Calculated properties

HgZn2Sn3P6 in P-4m2 by PET-MAD-S 1.6 (machine-learned potential) => lowest zone-center optical phonon frequency (negative if imaginary) 38.05 cm-1
CuAl2O2S2 in Imma by SevenNet-l3i5 (machine-learned potential) => lowest zone-center optical phonon frequency (negative if imaginary) 22.61 cm-1